Simulation summary

unpassivated Si(100) with a p(2×2) buckled-dimer reconstruction, reaction SiH2Cl2 → SiH2Cl* + Cl* (dissociative adsorption), periodic cell with a 1.18 nm² cross section by rev-vdW-DF2//r²SCAN+rVV10 (remark: r2SCAN+rVV10 missed its lab check on barriers; a barrierless path may exist) -> energy barrier relative to the adsorbed reactants 0.08 eV, ΔE$_{TS}$ (vs. separated reactants) -0.39 eV, backward energy barrier 1.82 eV, overall ΔE‡ (greatest rise from any state to any that follows it) 0.08 eV
Ge(111), with one H on each top Ge atom, etch step Cl2(g) → Cl (on a further Ge) + Cl (on the site's neighbour Ge), with the surface's Ge-Ge and Ge-Ge parted, and Ge-H formed (the first reaction of Cl2 near the Ge-Ge back bond of (*Ge)3GeH), 1.25 nm² cell by RPBE//r²SCAN+rVV10 (remark: r2SCAN+rVV10 missed its lab check on barriers; a lower path may exist; another bond may react more easily) -> activation barrier relative to the adsorbed reactants 0.51 eV, ΔE$_{TS}$ vs. isolated reactants 0.63 eV, energy barrier for the reverse reaction 1.22 eV, overall activation barrier ΔE‡ (largest uphill difference between any state and a subsequent one) 0.63 eV
H-covered 4H-SiC(11-20), reaction CH4(g) + H* → CH3* + H2(g) (exchange with a surface group; the two bonds swap partners) at a surface Si atom, 1.07 nm² cell by HSE06-D3(BJ)//r²SCAN+rVV10 with a CCSD(T) cluster correction (remark: not checked against measurements) -> energy barrier relative to the adsorbed reactants 3.72 eV, ΔE$_{TS}$ (vs. separated reactants) 3.57 eV, E$_a$,rev (from adsorbed products) 3.35 eV, overall ΔE‡ including the desorption step (greatest rise from any state to any that follows it) 3.72 eV
SiO$_2$ (amorphous, OH coverage 4.1 nm⁻²), reaction O-H* + SiI4 → O-SiI3* + HI (first ligand exchange), periodic cell with a 1.45 nm² cross section by HSE06-D3(BJ)//r²SCAN+rVV10 (remark: r2SCAN+rVV10 missed its lab check on barriers; one patch of a glass that a learned potential made) -> energy barrier relative to the adsorbed reactants 1.42 eV, ΔE$_{TS}$ (vs. separated reactants) 0.27 eV, E$_a$,rev (from adsorbed products) 1.22 eV, overall ΔE‡ including the desorption step (greatest rise from any state to any that follows it) 1.42 eV
5-coordinated surface site of GaF$_3$ (01$\bar{1}$2), ligand transfer F* + SiCl(CH3)3 → Cl* + SiF(CH3)3, which hands Cl to a top Ga atom (originally bonded to 5 F), lateral cell area of 2.01 nm² by RPBE//r²SCAN+rVV10 (remark: r2SCAN+rVV10 missed its lab check on barriers; a lower path may exist) -> activation barrier relative to the adsorbed state 0.66 eV, ΔE$_{TS}$ (relative to the separated reactants) 0.66 eV, E$_a$,rev (from the adsorbed products) 0.69 eV
adsorbate-free wurtzite-type ZnO(10$\bar{1}$0), etch step *OH + *OH → *O + H2O(g) (H2O forming from OH and a neighbouring OH; once the site has reacted with 2 HBr), periodic slab with a lateral area of 1.34 nm² by RPBE//r²SCAN+rVV10 (remark: not checked against measurements; the initial surface may have a lower form) -> ΔE‡ 1.81 eV, reverse barrier height measured from the adsorbed product state 0.77 eV
bare α-Al2O3(1-102), etch step *OH + *OH → *O + H2O(g) (H2O forming from OH and a neighbouring OH; once the site has reacted with 2 HBr), 1.22 nm² cell by HSE06-D3(BJ)//r²SCAN+rVV10 (remark: not checked against measurements; the initial surface may have a lower form) -> ΔE‡ 1.55 eV, reverse barrier height measured from the adsorbed product state 0.13 eV
(10$\bar{1}$0)-oriented GaN functionalized with a single NH$_2$ at every surface Ga site and a single H at every surface N site, reaction N-GaMe2* + N2H4 → N-GaMe(NHNH2)* + CH4 (co-reactant's ligand exchange; following N-H* + GaMe3 → N-GaMe2* + CH4; the grafted Ga is bonded to one N and one NH2 of the surface), periodic cell with a 0.99 nm² cross section by RPBE//r²SCAN+rVV10 (remark: r2SCAN+rVV10 missed its lab check on barriers) -> energy barrier relative to the adsorbed reactants 1.72 eV, ΔE$_{TS}$ (vs. separated reactants) 1.83 eV, E$_a$,rev (from adsorbed products) 2.22 eV, overall ΔE‡ including the desorption step (greatest rise from any state to any that follows it) 1.83 eV